ZrTi2N4 in Cmcm, No. 63, Sb substitutional on Ti (Sb_Ti), 12.5% Sb-doped
functional: PBEsol
density of states N(E) averaged over approximately E_F ± 0.4 eV: 0.079 states/eV per atom